Calculated properties

formula & symmetry & case & theory & remark & result & measured \\
\hline
Cs2AgBiCl6 double perovskite & Fm-3m & on the r2SCAN+rVV10 structure & G₀W₀@r2SCAN, plus r2SCAN's shift by spin-orbit coupling & - & calculated band gap E_g 3.27 eV & band gap = 2.77 eV (elpasolite (double perovskite), powder, indirect) \\
C16H16O2 & P21/c, monoclinic & - & r2SCAN+rVV10 shifted to the HSE06 gap & - & linear absorption coefficient (direct transitions, 589 nm) 35 per μm & - \\
BaCuScTe2Se & Cmcm, orthorhombic & H_i center & HSE & - & ε(1+/1−) − E_v 0.66 eV; E_c − ε(1+/1−) 0.36 eV & - \\
α-quartz SiO2 & P3221 & F on O's site next to N on O's site & HSE & F_O–N_O(+1) is lower with its parts further apart & complex binding energy (F_O[1+] + N_O[0] ⇌ (F_O-N_O)[1+], energy released on pairing) 0.08 eV & - \\
C14H11FN2OS & P-1 & - & r2SCAN+rVV10 shifted to the HSE06 gap & - & photon energy hν at the 10 per micron onset of direct absorption 3.93 eV & - \\
cesium hexafluoroaurate(V) & R-3, rhombohedral & 197Au Mössbauer spectroscopy & r²SCAN & - & quadrupolar splitting for Au 0.05 mm/s; EFG tensor eigenvalue V_zz for Au 0.49 ×10²¹ V/m²; gold electric field gradient (EFG) asymmetry parameter 0.00 & - \\
Y5AgSn3 & P63/mcm, hexagonal & 119Sn Mössbauer spectroscopy & r²SCAN & - & quadrupolar splitting for Sn -0.75 mm/s; EFG tensor eigenvalue V_zz for Sn 8.99 ×10²¹ V/m²; tin electric field gradient (EFG) asymmetry parameter 0.09 & - \\
K5AuP2 & P63/mmc, hexagonal & - & HSE06 + spin-orbit coupling & - & undoped electrical conductivity over relaxation time along the c axis at 900 K 0.011 ×10¹⁸ per Ω m s & - \\
VPd9In2 & P4/mmm, tetragonal & - & r2SCAN + spin-orbit coupling & - & m_orb(V) for M ∥ c 0.015 μB; V orbital moment for magnetization along the a axis 0.014 μB & - \\
TiV2Au & P42/mmc, tetragonal & - & r²SCAN & - & vanadium electric field gradient (EFG) asymmetry parameter 0.39 & - \\
VPd6Sn & P4/mmm, tetragonal & - & r2SCAN + spin-orbit coupling & - & m_orb(V) for M ∥ c -0.005 μB; V orbital moment for magnetization along the a axis 0.011 μB & - \\
AgRhGeS4 & Imma & holes & HSE06 + spin-orbit coupling & - & Seebeck coefficient (1e+18 cm⁻³ doping, 900 K) 782 μV/K; Seebeck coefficient (1e+19 cm⁻³ doping, 900 K) 585 μV/K; Seebeck coefficient (1e+20 cm⁻³ doping, 900 K) 388 μV/K; Seebeck coefficient (1e+21 cm⁻³ doping, 900 K) 202 μV/K & - \\
La4Au & I4/m, tetragonal & - & r²SCAN & - & lanthanum electric field gradient (EFG) asymmetry parameter 0.25; EFG tensor eigenvalue V_zz for Au 8.30 ×10²¹ V/m²; gold electric field gradient (EFG) asymmetry parameter 0.00 & - \\
NiP2O7 & P21, monoclinic & - & r2SCAN+U & - & one-dimensional rms displacement of Ni atoms at 298 K 0.059 Å; one-dimensional rms displacement of P atoms at 298 K 0.064 Å; one-dimensional rms displacement of O atoms at 298 K 0.089 Å & - \\
Mn2Ru3Al & Cmmm, orthorhombic & - & r2SCAN + spin-orbit coupling & - & MCA constant 0.50 MJ/m³; magnetic anisotropy energy (MAE) 0.12 meV per magnetic atom & - \\
BaNiCrS3 & Cmcm & - & r2SCAN + spin-orbit coupling & - & orbital moment μ_L of Cr for b-axis magnetisation -0.025 μB; m_orb(Cr) for M ∥ c -0.019 μB & - \\
Sc3SiN & Cmcm, orthorhombic & - & r²SCAN & - & free-carrier plasma frequency 3.11 eV; rms Fermi velocity ⟨v_F²⟩^(1/2) 3.27 ×10⁵ m/s; ρλ 19.3 ×10⁻¹⁶ Ω m²; minimum plasma frequency 1.47 eV; maximum plasma frequency 4.92 eV; ρλ along the most favorable axis 8.55 ×10⁻¹⁶ Ω m² & - \\
P-3m1 SiTe2(10-10) on F-43m ZnSe(110) & - & - & r2SCAN+rVV10 & this method failed a lab check: work of separation & W_sep 0.13 J m⁻² & - \\
Zr5GaSn3 & P63/mcm, hexagonal & V_Sn[0] center, Sn-rich regime & r²SCAN & ends as Ga on Sn's site beside a vacancy of Ga & net moment change 0.0 μB & - \\
Y3RhIr2 & Cmmm, orthorhombic & 193Ir Mössbauer spectroscopy & r²SCAN & - & quadrupolar splitting for Ir 0.32 mm/s & - \\
MgCdO2 & Cm, monoclinic & - & r²SCAN & - & Mg a-axis RMS displacement at 298 K 0.085 Å; r.m.s. amplitude of vibration of magnesium parallel to the b axis at 298 K 0.085 Å; Mg c-axis RMS displacement at 298 K 0.088 Å; Cd a-axis RMS displacement at 298 K 0.104 Å; r.m.s. amplitude of vibration of cadmium parallel to the b axis at 298 K 0.101 Å; Cd c-axis RMS displacement at 298 K 0.095 Å & - \\
Hf3Fe2Zn & P4/mmm, tetragonal & - & r2SCAN + spin-orbit coupling & - & MCA constant -1.09 MJ/m³; magnetic anisotropy energy (MAE) -0.34 meV per magnetic atom & - \\
X2-yttrium oxyorthosilicate & C2/c, monoclinic & conduction-band electrons & r2SCAN + spin-orbit coupling & - & Seebeck coefficient (1e+21 cm⁻³ doping, 600 K) -49 μV/K & - \\
La2MnPd3Sn4 & P-4m2 & - & r²SCAN & - & shear elastic modulus 18.1 GPa; elastic modulus 50.9 GPa; A^U 2.4 & - \\
Nb4AuB2S & P-6m2 & - & r²SCAN & - & EFG tensor eigenvalue V_zz for Au -37.9 ×10²¹ V/m²; gold electric field gradient (EFG) asymmetry parameter 0.00; Au quadrupolar coupling magnitude 501 MHz; highest pure quadrupole resonance frequency of gold 251 MHz & - \\
Mg3Pt3Ga2 & P63/mcm, hexagonal & - & r²SCAN & - & EFG tensor eigenvalue V_zz for Pt -8.45 ×10²¹ V/m²; platinum electric field gradient (EFG) asymmetry parameter 0.60 & - \\
Ag6AuGa & P4/mmm & 197Au Mössbauer spectrum & r²SCAN & - & quadrupolar splitting for Au 0.09 mm/s; EFG tensor eigenvalue V_zz for Au 0.81 ×10²¹ V/m²; gold electric field gradient (EFG) asymmetry parameter 0.00 & - \\
Al3O3N & R-3m & F on O's site, in the growth that favours it most & r2SCAN with HSE06 band edges & further charges may be stable & energy of defect formation with the Fermi level at the gap centre 0.68 eV & - \\
Y6AuBi2 & P-62m, hexagonal & - & r2SCAN+rVV10 & - & A^U 0.71 & - \\
FeNi2PtN & P4/mmm, tetragonal & - & r2SCAN + spin-orbit coupling & - & m_orb(Fe) for M ∥ c 0.080 μB; μ_orb of Fe (spins ∥ [110]) 0.028 μB; μ_orb of Ni (spins ∥ [110]) 0.003 μB & - \\
half-Heusler TiPtSn & F-43m, cubic & positive charge carriers (holes) & HSE06 + spin-orbit coupling & - & Seebeck coefficient (1e+18 cm⁻³ doping, 300 K) 617 μV/K; Seebeck coefficient (1e+19 cm⁻³ doping, 300 K) 419 μV/K; Seebeck coefficient (1e+20 cm⁻³ doping, 300 K) 228 μV/K; Seebeck coefficient (1e+21 cm⁻³ doping, 300 K) 78 μV/K & - \\
Mg3VIr4 & P4/mmm, tetragonal & - & r²SCAN & - & EFG tensor eigenvalue V_zz for Ir -3.48 ×10²¹ V/m²; iridium electric field gradient (EFG) asymmetry parameter 0.86 & - \\